In$_{4}$Y$_{2}$ScAlN$_{8}$ (space group #156); RPBE (remark: doubtful: it includes the strain energy of another functional's geometry); alloy formation enthalpy from the P3m1 parent compounds In$_{2}$YAlN$_{4}$ and In$_{2}$YScN$_{4}$ 4.061 meV per atom